Calculated properties

HSE06 predicts that F on C's site next to P on Si's site in 4H-SiC [P63mc] (remark: shallow levels aren't counted) has a highest charge state in which the defect is stable of 3 e and a lowest stable charge state of 0 e. r2SCAN with HSE06 band edges gives O vacancy in CuNbO3 [C2/m] (site 4i at 0.13 0 0.44, in the growth that favours it most) (remark: further charges may be stable) a formation energy E_f of the defect with charge +2 for a Fermi level at the top of the valence band of 0.41 eV and a formation energy E_f of the defect with charge 0 for a Fermi level at the top of the valence band of 3.42 eV. r2SCAN with HSE06 band edges predicts that the Co vacancy in skutterudite Co2Ge3S3 (on the 18f position with (x, y, z) = (0.0, 0.5, 0.76)) (remark: further charges may be stable) has a (0/1-) acceptor level above the valence band of 0.29 eV and a (0/1-) acceptor level below the conduction band of 0.90 eV. r²SCAN gives a half-Heusler CoTiAs(111) slab (top layer As, then Co, from the bulk band edges) an electron affinity χ of 4.10 eV. r²SCAN predicts that a tetragonal Ni4W(121) slab [I4/m, no. 87] (top layer Ni4W, then Ni4W) has a direction-averaged surface stress (tensile positive) of 3.0 N/m. r²SCAN predicts that higher manganese silicide Mn4Si7 has a distance to the convex hull of 18 meV atom⁻¹, a cohesion energy of 4.39 eV atom⁻¹ and a ρ of 5.39 g/cm^3. Experiment gives it a density of 5.186 g/cm³ (tetragonal Mn4Si7 type). r²SCAN predicts that a triclinic Ti4Ca4O11(001) slab [P1, no. 1] (top layer 2 O, then 2 Ca) has a vacuum work function of 1.34 eV. r2SCAN with HSE06 band edges predicts that La incorporated on the Ca sublattice in gittinsite (ZrCaSi2O7) (remark: further charges may be stable) has a (1+/0) donor level above the valence band of 5.12 eV and a (1+/0) donor level below the conduction band of 1.47 eV.